First-principles data

| crystal | case | functional | remark | integrated IR absorption intensity per cell, polarised along the surface normal [km/mol] |
|---|---|---|---|---|
| low-cristobalite SiO₂(101) (single-silanol coverage: 4.9 nm⁻²) | band of the torsion of OH bonded to Hf (one mode per cell) at the reacting site before the step Hf-O-H* + ZnEt2 → Hf-O-ZnEt* + C2H6 (earlier: HfCl4 binds at O-H and loses Cl as HCl, then H2O replaces the grafted group's Cl with OH, releasing HCl (three times)), cell area 1.6 nm² | r2SCAN+rVV10 | not checked against measurements; less sure, as it couples to atoms that were held | 24 |